Calculations on Pd2TiIn(100) in Fm-3m (outermost layer a half layer of Pd, subsurface TiIn) with DFT-r2SCAN yield a WF of 4.28 eV.
With DFT-r2SCAN, we obtain for MgAg2In(100) in Fm-3m (outermost layer 2 Ag, subsurface MgIn) a WF of 4.05 eV.
With DFT-r2SCAN, we obtain for the (211) surface of bcc Fe in Im-3m (ending in Fe over Fe) a WF of 4.03 eV. Measurements on Fe (α, Im-3m) find a work function of 4.5 eV (thermionic).
Calculations on BaHf4S8(0001) in R-3m (outermost layer 4 S, subsurface 4 Hf) with r2SCAN+rVV10 yield a WF of 5.04 eV.
Calculations on the (110) surface of Ba2CePtO6 in Fm-3m (ending in 2 O over Ba2CePtO2) with DFT-r2SCAN yield a WF of 5.51 eV.
With DFT-r2SCAN, we obtain for the (103) surface of La2Y2Sn2O in I4/mmm (ending in YO over Sn) a WF of 2.93 eV.
Calculations on the (0001) surface of YRh5 in P6/mmm (ending in YRh2 over 3 Rh) with DFT-r2SCAN yield a WF of 4.21 eV.
With DFT-r2SCAN, we obtain for the (001) surface of Fe11Si in Cmmm (ending in 3 Fe over 3 Fe and 3 Fe) a WF of 3.71 eV.
Calculations on β-V2N(10-10) in P-31m (outermost layer a half layer of V2N, subsurface V2N) with DFT-r2SCAN yield a WF of 3.37 eV.
Calculations on the (201) surface of La4PSe3 in Cmmm (ending in La over La2PSe3) with r2SCAN+rVV10 yield a WF of 2.39 eV.
Calculations on TaNb2Ir(001) in P42/mmc (outermost layer a half layer of Ta, subsurface Nb2Ir) with DFT-r2SCAN yield a WF of 4.16 eV.
With DFT-r2SCAN, we obtain for Zr2Cr4Si5(101) in Ibam (outermost layer Si, subsurface Zr and Si) a WF of 4.06 eV.
Calculations on filled skutterudite CeRu4P12(100) (outermost layer 4 P, subsurface 4 Ru) with DFT-r2SCAN yield a WF of 4.91 eV.
With DFT-r2SCAN, we obtain for the (001) surface of Fe5SiB2 in I4/mcm (ending in Si over 2 Fe) a WF of 4.87 eV.
Calculations on Mg2Ni3Rh(0001) in R-3m (outermost layer a half layer of Mg, subsurface Rh) with DFT-r2SCAN yield a WF of 3.98 eV.
Calculations on Cu7Ag(101) in P4/mmm (outermost layer Cu, subsurface Cu, Cu, Cu and Ag) with DFT-r2SCAN yield a WF of 4.44 eV.
Calculations on the (10-10) surface of Ti2Sn in P63/mmc (ending in TiSn over 2 Ti) with DFT-r2SCAN yield a WF of 4.20 eV.
With DFT-r2SCAN, we obtain for CaLa5Y6(001) in C2/m (outermost layer 3 Y, subsurface 3 La) a WF of 3.06 eV.
With DFT-r2SCAN, we obtain for the (110) surface of La2Rh6B in Fm-3m (ending in 4 Rh over La2Rh2B) a WF of 4.08 eV.
Calculations on AgZnAl2(10-11) in R-3m (outermost layer Al, subsurface Ag) with DFT-r2SCAN yield a WF of 4.32 eV.
Calculations on face-centered cubic Co(100) (outermost layer Co, subsurface Co) with DFT-r2SCAN yield a WF of 4.37 eV. As measured, Co (fcc, Fm-3m) has a work function of 5 eV.
Calculations on the (101) surface of TiRu4Al3 in I4/mmm (ending in Al over Ru, Al, Ru and Al) with DFT-r2SCAN yield a WF of 4.59 eV.
Calculations on LaB2C2(101) in P4/mbm (outermost layer a half layer of La, subsurface BC) with DFT-r2SCAN yield a WF of 2.58 eV.
Calculations on SrCu2Ga(10-14) in R-3m (outermost layer Cu, subsurface SrGa) with DFT-r2SCAN yield a WF of 3.17 eV.